{"compound": "RuTa3S6", "space_group": "P6_322", "system": "no spin", "method": "r2SCAN+rVV10", "average volume per atom [Å³/atom]": 16.9}
{"compound": "AgIrTe4", "space_group": "P2/m", "method": "r2SCAN+rVV10", "average volume per atom [Å³/atom]": 26.5}
{"compound": "Rb3Mg2Cl7", "space_group": "I4/mmm", "method": "r2SCAN+rVV10", "average volume per atom [Å³/atom]": 26.6}
{"compound": "HfTi5C3", "space_group": "C2/m", "method": "r2SCAN", "average volume per atom [Å³/atom]": 13.7}